| Compound | Space group | Theory | Remark | Photon energy at which the absorption coefficient reaches 10 μm⁻¹ [eV] |
|---|---|---|---|---|
| ScBiSb2S3Te3 | Pm | DFT-r2SCAN | doubtful | 1.524 |